Computed values

In2O3 (P63/mmc); BLYP; lowest zone-centre optic mode frequency (negative when imaginary): 63.17 cm⁻¹
AlSn3Cu2 (Fmm2); GGA-PBEsol; lowest zone-centre optic mode frequency (negative when imaginary): 70.78 cm⁻¹
ScSbNi$_{2}$O$_{6}$ (R3), -1.5% equibiaxial strain in (11$\bar{2}$0); SevenNet-l3i5 (machine-learned potential) (remark: not the ground state); lowest zone-centre optic mode frequency (negative when imaginary): 157.4 cm⁻¹
HfFe$_{5}$ (Cmmm); r2SCAN meta-GGA; lowest zone-centre optic mode frequency (negative when imaginary): 123.2 cm⁻¹
Y$_{2}$AuO$_{2}$ (I4/mmm); r2SCAN meta-GGA; lowest zone-centre optic mode frequency (negative when imaginary): 51.31 cm⁻¹
CuAl2-type FeGe$_{2}$, +1.6% equibiaxial strain in (110); GGA-PBEsol; lowest zone-centre optic mode frequency (negative when imaginary): 131.7 cm⁻¹
Al$_{2}$TeSe$_{4}$ (I4/m); PBEsol+D3(BJ); lowest zone-centre optic mode frequency (negative when imaginary): 96.54 cm⁻¹; one-third of the trace of the high-frequency dielectric tensor: 10.84; directionally averaged long-wavelength refractive index: 3.292; extraordinary minus ordinary refractive index: -0.780
ScZnGaO$_{4}$ (Imma); GGA-PBEsol; lowest zone-centre optic mode frequency (negative when imaginary): 107.6 cm⁻¹; one-third of the trace of the high-frequency dielectric tensor: 4.461; mean phonon thermal conductivity κ$_{ph}$ at a temperature of 300 K: 12.81 W m-1 K-1; mean κ$_{lat}$ of the monoisotopic crystal at T = 300 K: 12.92 W m-1 K-1; directionally averaged long-wavelength refractive index: 2.112
CoSnCl$_{5}$F (P1), under an applied pressure of 0.5 GPa; PET-OMat-S (machine-learned potential); lowest zone-centre optic mode frequency (negative when imaginary): 78.27 cm⁻¹
Hf$_{2}$VSe$_{4}$Te$_{2}$ (P3m1); rVV10; lowest zone-centre optic mode frequency (negative when imaginary): 18.02 cm⁻¹
CoRuAu$_{2}$ (I$\bar{4}$m2); SevenNet-0 (machine-learned potential) (remark: doubtful: it relaxed to a cell whose proportions differ from the given one's by over 8%); lowest zone-centre optic mode frequency (negative when imaginary): -67.89 cm⁻¹
Ta2Sn (I4/mmm); SOGGA; lowest zone-centre optic mode frequency (negative when imaginary): 157.8 cm⁻¹
RbSrCaO$_{6}$I (R3); GGA-PBEsol; lowest zone-centre optic mode frequency (negative when imaginary): 80.99 cm⁻¹; one-third of the trace of the high-frequency dielectric tensor: 3.272; directionally averaged long-wavelength refractive index: 1.809
Hg2Ag3 (C2/m); DFT-LDA; lowest zone-centre optic mode frequency (negative when imaginary): 83.37 cm⁻¹
Rb$_{2}$NaAgTiSe$_{4}$ (C222), under an applied pressure of 8 GPa; r²SCAN+D3(BJ)-ATM; lowest zone-centre optic mode frequency (negative when imaginary): 15.52 cm⁻¹
BeZn$_{3}$Se$_{2}$Te$_{2}$ (Pmm2), under an applied pressure of 1.5 GPa; GGA-PBEsol; lowest zone-centre optic mode frequency (negative when imaginary): 46.15 cm⁻¹; one-third of the trace of the high-frequency dielectric tensor: 7.932; directionally averaged long-wavelength refractive index: 2.816
ordered NbSe$_{0.75}$S$_{0.25}$ (P$\bar{6}$m2), under an applied pressure of 15 GPa; HSE06 hybrid DFT; lowest zone-centre optic mode frequency (negative when imaginary): 91.23 cm⁻¹
InAl2N3 (P3m1), +1% uniaxial strain along [0001]; r2SCAN meta-GGA; lowest zone-centre optic mode frequency (negative when imaginary): 112.3 cm⁻¹; mean phonon thermal conductivity κ$_{ph}$ at a temperature of 300 K: 81.39 W m-1 K-1; κ$_{lat}$ ⊥ c at 300 K: 100.1 W m-1 K-1; κ$_{L}$ along the c axis at 300 K: 43.97 W m-1 K-1; mean κ$_{lat}$ of the monoisotopic crystal at T = 300 K: 81.89 W m-1 K-1
MnP-type PtSi, +3% equibiaxial strain in (100); HSE06 hybrid DFT; lowest zone-centre optic mode frequency (negative when imaginary): -33.72 cm⁻¹
Zn2Ga3ScO8 (R-3m), on the lattice of Zn2Ga3AlO8; r2SCAN meta-GGA; lowest zone-centre optic mode frequency (negative when imaginary): 117.5 cm⁻¹; one-third of the trace of the high-frequency dielectric tensor: 3.882; directionally averaged long-wavelength refractive index: 1.970; extraordinary minus ordinary refractive index: 0.013
LuHOSe (P2$_{1}$/m); MACE-MPA-0 (machine-learned potential); lowest zone-centre optic mode frequency (negative when imaginary): 63.44 cm⁻¹
skippenite (Bi$_{2}$Se$_{2}$Te) (R$\bar{3}$m), -1.5% equibiaxial strain in (0001); DFT-LDA; lowest zone-centre optic mode frequency (negative when imaginary): 46.19 cm⁻¹
ZrAuGa$_{2}$ (P4/mmm); HSE06 hybrid DFT; lowest zone-centre optic mode frequency (negative when imaginary): 63.52 cm⁻¹
SrIr$_{3}$B$_{2}$ (P6/mmm); HSE06 hybrid DFT; lowest zone-centre optic mode frequency (negative when imaginary): 100.4 cm⁻¹